Compound	System	Method	Average distance from each atom to its closest neighbor [Å]	Slab thickness d between the centres of the outermost atoms [Å]	Minimum atomic pair distance r_min [Å]
rock-salt scandium nitride	(110) facet, 11.2 Å slab	PBE	2.170	9.372	2.114